First-principles data

UY₂Li₃Se₆ (space group C2/m)
functional: DFT-r2SCAN
magnetic moment per atom: 0.25 Bohr magnetons per atom

Ag6HgF8 (space group R-3)
functional: DFT-r2SCAN
splitting of the top two valence bands: 0.00 eV

CuRh (space group Pmmn)
functional: DFT-r2SCAN
rhodium 4d density of states at the Fermi energy per eV per rhodium atom: 1.56
copper 3d density of states at the Fermi energy per eV per copper atom: 0.35

Ga₂InBa₂Sb₄ (space group C2/m)
functional: r²SCAN+rVV10
imaginary part of the dielectric constant due to interband transitions at 0.5 eV: 30
imaginary part of the dielectric constant due to interband transitions at 0.75 eV: 23
imaginary part of the dielectric constant due to interband transitions at 1 eV: 18
imaginary part of the dielectric constant due to interband transitions at 1.25 eV: 16
imaginary part of the dielectric constant due to interband transitions at 1.5 eV: 18
imaginary part of the dielectric constant due to interband transitions at 2 eV: 17

In₅NiCo₄ (space group P4/mmm)
functional: DFT-r2SCAN
D(EF): 0.50 per eV per atom

RbAuBr2Cl (space group I4/mmm)
functional: r²SCAN+rVV10
in-plane (ab) hole effective mass: 0.10 m_0
hole effective mass along [001]: 0.93 m_0

VCr₂Tl₂Se₆ (space group C2/m)
functional: DFT-HSE06
calculated VBM–CBM gap: 0.00 eV

GaRb₃O₃ (space group C2/m)
functional: DFT-r2SCAN
mh at 13° to the (100) plane normal: 9.8 m_0
effective mass of holes at 13° to the c-axis: 20 m_0
b-axis hole effective mass: 36 m_0

UNiBaS₃ (space group Cmcm)
functional: r²SCAN shifted to the HSE06 gap
calculated absorption onset energy minus bandgap: 0.03 eV
absorption threshold for vertical transitions at α = 10 μm⁻¹: 1.43 eV
linear absorption coefficient (direct transitions, 589 nm): 23 per μm
ideal solar conversion efficiency of a 0.5 micron thick PV cell without phonon-assisted absorption: 31.1 %

HfCdBr₆ (space group P3̄1c)
functional: DFT-HSE06
calculated smallest direct band-gap energy Eg,dir: 4.02 eV
calculated SOC-corrected band gap: 3.86 eV
calculated lowest direct bandgap including spin-orbit interaction: 3.86 eV

Co₂MnMg₃ (space group Fd3̄m)
functional: DFT-r2SCAN
volume per atom: 15.9 Å³/atom

LaMoBO6 (space group P21)
functional: DFT-r2SCAN
splitting of the top two valence bands: 0.00 eV

SnCoFeV (space group F4̄3m)
functional: DFT-r2SCAN
D(EF): 0.47 per eV per atom

C₅H₁₂Cl₂N₄OZn (space group P1̄)
functional: r²SCAN+rVV10
bulk modulus B: 12 GPa

LaK₃Ge₂O₇ (space group P6₃/mmc)
functional: DFT-r2SCAN
energy above the convex hull: 8 meV/atom
E_coh: 4.92 eV/atom
D_calc: 3.50 g/cc

Ba2Pt4ZnIn3 (space group P-4m2)
functional: DFT-r2SCAN
imaginary part of the dielectric constant due to interband transitions at 3 eV: 9.2
imaginary part of the dielectric constant due to interband transitions at 5 eV: 4.9